MnCo2B in Pnma, (011) surface
functional: r2SCAN meta-GGA
electron work function: 4.14 eV

IrRuLaSi2 (116) in I-4m2
functional: DFT (PBEsol)
electron work function: 3.82 eV

InHf3S6 in P-31m, (0001) surface
functional: r2SCAN meta-GGA
electron work function: 3.93 eV

TaHf2O2N (010) in Amm2
functional: r2SCAN meta-GGA
electron work function: 3.67 eV

SrAgGa6 in P4/mmm, (102) surface
functional: r2SCAN meta-GGA
electron work function: 4.17 eV

Ga5IrHf (112) in P4/mmm
functional: r2SCAN meta-GGA
electron work function: 4.60 eV

OsNbSi (012) in Pnma
functional: r2SCAN meta-GGA
electron work function: 4.36 eV

Cu2Pd2Y5 (001) in I4/mmm
functional: r2SCAN meta-GGA
electron work function: 3.44 eV

Al10Ni5Fe4 (110) in I4/m
functional: r2SCAN meta-GGA
electron work function: 4.34 eV

V3Mo2Re4N8 in P-6m2, (0001) surface
functional: r2SCAN meta-GGA
electron work function: 7.25 eV

PtTa (110) in P4/nmm
functional: r2SCAN meta-GGA
electron work function: 4.76 eV

iron palladium (100) in P4/nmm
functional: r2SCAN meta-GGA
electron work function: 4.32 eV